DFT results

formula	space group	case	functional	remark	result
hexagonal GeMn₂	P6₃/mmc	Sb incorporated on the Ge sublattice, 1 in 12	PBEsol	-	DOS near E_F (about ±0.4 eV) 0.950 states/eV per atom; electron spin polarization in an energy window around E_F -11.30 %; net magnetic moment of the simulation cell (spin only) 48.71 μ_B; maximum atom-resolved spin moment 2.252 μ_B
orthorhombic LaO₃V	Pnma	Cl incorporated on the O sublattice (5-fold site), 1 in 24	r2SCAN	not the ground state	energy of substitution 4.14 eV
monoclinic Cu₉LaSr₂	C2/m	neutral Cu vacancy (site 3 of 3), 36-atom cell	HSE06	-	DOS near E_F (about ±0.4 eV) 0.421 states/eV per atom
Co2N	Pnnm	(100) surface, 4.2 Å film	PBEsol	-	net magnetization 0.27 μ_B/atom
La6CoZn2	P-62m	Cd substituting for Zn, 1 in 6	PBEsol	-	energy of substitution -0.15 eV
tetragonal Co₄RhTi₅	P4/mmm	-	SevenNet-l3i5 (machine-learned potential)	-	lowest Γ-point phonon frequency excluding acoustic modes (imaginary reported as negative) 30.39 cm⁻¹
hexagonal Ga₂SeTe	P6₃mc	two-dimensional crystal, 3 layers	HLE16	doubtful	conduction band minimum below the vacuum level 6.23 eV
AgBr	-	(110)-cut slab, about 14 Å thick, with Cs for the outermost Ag	revTPSS	-	electron work function 6.67 eV
CaMgLaAg	P4mm	-	r2SCAN	-	mean atomic volume 28.8 Å³/atom
tetragonal SnV₂	I4/mmm	(100)-oriented surface, 4.8 Å film	PBEsol	-	DOS near E_F (about ±0.2 eV) 1.106 states/eV per atom
monoclinic Al₃Ga₉Mn₄	P2/m	-	r2SCAN	-	net magnetization 0.25 μ_B/atom
tetragonal CuNiSn₄	P4/mmm	Al incorporated on the Sn sublattice, 1 in 16	SOGGA	doubtful: it includes the strain energy of another functional's geometry	energy of substitution -0.12 eV